Ba2PdTe [R-3m] by r2SCAN+rVV10 → heat of formation -1.21 eV atom⁻¹
SO₂ [Aea2, no. 41] by LDA+SOC → average electron effective mass 2.47 m_e
Be2SnPbSb4 [I-4] by HSE06 → density of electronic states g(E) within roughly 0.2 eV on either side of the Fermi level 0.023 states/eV per atom
Pb₂HgS₃ [Immm, no. 71] by LAK (remark: doubtful: it includes the strain energy of another functional's geometry) → heat of formation -0.44 eV atom⁻¹
YTaN₂O [P4mm, no. 99], under 2.5 GPa pressure by PBEsol → average electron effective mass 0.21 m_e
Ag2B2S3Se [P1], P1 order with 42% unlike pairs by r2SCAN → heat of formation -0.28 eV atom⁻¹
TiCrAl₆ [P4/mmm, no. 123] by HSE06 → density of electronic states g(E) within roughly 0.2 eV on either side of the Fermi level 0.277 states/eV per atom, spin polarization near the Fermi level -33.25 %, maximum local spin moment 3.184 μ_B
Na₄Al₃Ge [Pmm2, no. 25] by r2SCAN → heat of formation 0.08 eV atom⁻¹
TiFePd₂ [I4/mmm, no. 139] by PET-OMat-S (machine-learned potential) → incompressibility 124 GPa
Sr₂CaMgCu₄Sb₄ [C2/m, no. 12], ε_biax = -1% in the (001) plane by PET-OMAD-S (machine-learned potential) → atomic volume 22.4 A^3/atom
InAlPAs [Pmn2₁, no. 31], lattice fixed to that of InGaPAs by HSE06@PBE → theoretical lowest direct bandgap 1.968 eV
BiSb₇O₁₂ [P1, no. 1] by rev-vdW-DF2 → atomic volume 16.1 A^3/atom
RhC₆N₆H₃ [P3̄1m, no. 162], ε_biax = -1.2% in the (0001) plane by PBEsol → m_h* (harmonic average over directions) 2.704 m_e, E_strain 0.313 meV/atom, average in-plane normal stress (+ tensile, − compressive) -0.184 GPa
VSn₂Pt₂S₁₀ [P3̄m1, no. 164], lattice fixed to that of VSn₂Pt₂Se₁₀ by TASK → net magnetization 0.07 μ_B/atom
Ce₄Pt₃AuIn₂ [Amm2, no. 38] by PBEsol → incompressibility 105 GPa
Ag₂BiGaSe₄ [P1, no. 1], Cm ordering by PET-MAD-S 1.6 (machine-learned potential) → atomic volume 22.7 A^3/atom
Li2RhO3 [Immm] by r2SCAN → theoretical E_g 0.00 eV
TlGaSeTe [P6̄m2, no. 187] by r2SCAN0 → theoretical lowest direct bandgap 0.938 eV
TaNbB₄ [Immm, no. 71] by RPA@r2SCAN → energy difference ΔE with respect to the P6/mmm ordered configuration -3.016 meV/atom
LaPtPdIn₂ [P4/nmm, no. 129], +0.75% shear, axes [110] and [001] by PBEsol → mean nearest-neighbour distance 2.791 Å, smallest first-neighbour distance of platinum 2.664 Å, first-shell Pt bond distance (max.) 2.799 Å
Sc₄AlN₅ [I4/m, no. 87] by MACE-MPA-0 (machine-learned potential) → lowest q = 0 optical phonon frequency ν_opt (minus sign if imaginary) 102.2 cm⁻¹
HfTaS3Te [P3m1] by LDA (remark: doubtful: it includes the strain energy of another functional's geometry) → heat of formation -1.16 eV atom⁻¹
CoGa₂Al₆ [P6̄2m, no. 189] by HSE06 → lowest q = 0 optical phonon frequency ν_opt (minus sign if imaginary) 93.58 cm⁻¹
MgZr₂Pt₉ [P4/mmm, no. 123], ε_biax = +1% in the (110) plane by PBEsol → atomic volume 15.8 A^3/atom